Computed values

* NaMoCl6 (P42/m): r2SCAN+U+rVV10 magnetization M 0.00 Bohr magnetons per atom
* HgCoCl$_4$ (P-42c): r2SCAN+U+rVV10 magnetization M 0.50 Bohr magnetons per atom
* NaOsCl$_6$ (R-3): r2SCAN+rVV10 magnetization M 0.00 Bohr magnetons per atom
* K$_4$CoMo$_4$O$_{15}$ (P-1): r2SCAN+U magnetization M 0.00 Bohr magnetons per atom
* Ca$_2$FeZnN (P4/mmm): r2SCAN meta-GGA magnetization M 0.00 Bohr magnetons per atom
* Ac$_5$Np$_2$O$_{12}$ (P1): r2SCAN+U magnetization M 0.26 Bohr magnetons per atom
* Fr$_2$TaAt$_6$ (I4/mmm): r2SCAN+rVV10 magnetization M 0.00 Bohr magnetons per atom
* GdPuCl$_6$ (C2): r2SCAN+rVV10 magnetization M 0.25 Bohr magnetons per atom
* Li$_4$TcO$_4$ (P-1): r2SCAN meta-GGA magnetization M 0.00 Bohr magnetons per atom
* SrNpTiO₆ (P-31c, No. 163): r2SCAN+U magnetization M 0.11 Bohr magnetons per atom
* NiCu (Pmma): r2SCAN meta-GGA magnetization M 0.00 Bohr magnetons per atom
* MgHf$_3$Ir$_4$ (R-3m): r2SCAN meta-GGA magnetization M 0.17 Bohr magnetons per atom
* Ra$_2$CeUO$_6$ (Fm-3m): r2SCAN+U magnetization M 0.00 Bohr magnetons per atom
* Rh$_6$PtSn (C2/m): r2SCAN meta-GGA magnetization M 0.14 Bohr magnetons per atom
* Bi$_2$Cu(SeO$_3$)$_4$ (P2$_1$/c): r2SCAN meta-GGA magnetization M 0.00 Bohr magnetons per atom
* Rb3Ce2USe6 (C2/m): r2SCAN+rVV10 magnetization M 0.42 Bohr magnetons per atom